DFT results

Formula; System; Functional; Remark; Result
bare, unpassivated (101) surface of the anatase polymorph of TiO2; I atom (bonded to Hf) of intact adsorbed HfI4, 0.86 nm⁻² coverage; HSE06 ΔSCF on r2SCAN+rVV10 geometries; not checked against measurements; ΔBE(I 3d5/2) vs. I bonded to Hf in HfI4(g) -2.64 eV
Cl/Si0.5Ge0.5(100)-(2×1) with two Cl per dimer, one on each atom; "I atom (in H2ISi; bonded to Si) of reacted SiH2I2 (split into ClH2ISi (with Cl from the slab, with no bond to the surface) and I (on Ge)), 0.82 nm⁻² coverage"; r2SCAN ΔSCF on r2SCAN+rVV10 geometries; "not checked against measurements; one random arrangement of the alloy; other products may be lower"; "ΔBE(I 3d5/2) vs. I bonded to Si in SiH2I2(g) -0.93 eV; I 3d5/2 CLS in the initial-state approximation, relative to I bonded to Si in isolated SiH2I2 molecules 0.08 eV; I 3d5/2 BE shift due to final-state effects, referenced to I bound to Si in SiH2I2 vapor -1.01 eV"
bare Mo(110) slab; "I atom (bonded to 3 Mo of the surface; one of 4 alike) of reacted SiI4 (split into Si (on Mo) and 4 × I (on Mo)), 0.89 nm⁻² coverage"; PBEsol ΔSCF on r2SCAN+rVV10 geometries; "not checked against measurements; other products may be lower"; BE(I 3d5/2) + Φ(adsorbate-free surface) − BE(I 3d5/2, I bonded to Si in SiI4 gas) -1.66 eV
clean monoclinic HfO2(-111) slab; "I atom (in I3Ti; bonded to Ti, and to 2 Hf of the surface) of reacted TiI4 (split into I3Ti (on Hf and O) and I (on Hf)), 0.76 nm⁻² coverage"; r2SCAN ΔSCF on r2SCAN+rVV10 geometries; "not checked against measurements; other products may be lower"; "core-level I 3d5/2 binding-energy shift (relative to I bonded to Ti in gaseous titanium tetraiodide) -1.38 eV; initial-state part of the I 3d5/2 shift (relative to I bonded to Ti in gaseous titanium tetraiodide) -0.36 eV; final-state (screening) part of the I 3d5/2 shift (relative to I bonded to Ti in gaseous titanium tetraiodide) -1.02 eV"
clean (100)-oriented TiN surface; "I atom (in I3Si; bonded to Si, and to Ti of the surface; one of 2 alike) of reacted SiI4 (split into I3Si (on Ti) and I (on Ti)), 0.86 nm⁻² coverage"; RPBE ΔSCF on r2SCAN+rVV10 geometries; "not checked against measurements; other products may be lower"; BE(I 3d5/2) + Φ(adsorbate-free surface) − BE(I 3d5/2, I bonded to Si in SiI4 gas) -3.58 eV
bare W(110) slab; "I atom (bonded to 3 W of the surface; one of 4 alike) of reacted SiI4 (split into Si (on W) and 4 × I (on W)), 0.88 nm⁻² coverage"; r2SCAN ΔSCF on r2SCAN+rVV10 geometries; "not checked against measurements; other products may be lower"; "BE(I 3d5/2) + Φ(adsorbate-free surface) − BE(I 3d5/2, I bonded to Si in SiI4 gas) -1.50 eV; I 3d5/2 BE shift, initial-state part (adsorbate-free surface WF added, reference: I bonded to Si in gas-phase SiI4) 1.18 eV; electronic relaxation part of the work-function-corrected iodine 3d5/2 XPS shift vs. I attached to Si in SiI4 vapour (Φ of the adsorbate-free surface added) -2.68 eV"
clean (10-10)-oriented AlN surface; I atom (bonded to Si) of intact adsorbed SiH2I2, 1.08 nm⁻² coverage; HSE06 ΔSCF on r2SCAN+rVV10 geometries; "not checked against measurements; at best metastable, as a reacted form is lower"; ΔBE(I 3d5/2) vs. I bonded to Si in SiH2I2(g) -1.45 eV
(101) face of alpha-cristobalite SiO2 carrying 4.9 hydroxyls per square nanometre as single silanols; "I atom (bonded to Al; accepting an H bond from O; one of 3 alike) of intact adsorbed AlI3, 0.61 nm⁻² coverage"; HSE06 ΔSCF on r2SCAN+rVV10 geometries; not checked against measurements; ΔBE(I 3d5/2) vs. I bonded to Al in AlI3(g) -0.92 eV
bare Ru(0001) slab; "I atom (bonded to Ti, and to Ru of the surface; one of 2 alike) of intact adsorbed TiI4, 0.99 nm⁻² coverage"; r2SCAN ΔSCF on r2SCAN+rVV10 geometries; "not checked against measurements; partly dissociated, with a bond stretched by over 18%; at best metastable, as a reacted form is lower"; "core-level I 3d5/2 binding-energy shift (relative to I bonded to Ti in gaseous titanium tetraiodide, after adding the adsorbate-free surface's work function) -1.48 eV; initial-state part of the I 3d5/2 shift (relative to I bonded to Ti in gaseous titanium tetraiodide, after adding the adsorbate-free surface's work function) 0.63 eV; final-state (screening) part of the I 3d5/2 shift (relative to I bonded to Ti in gaseous titanium tetraiodide, after adding the adsorbate-free surface's work function) -2.11 eV"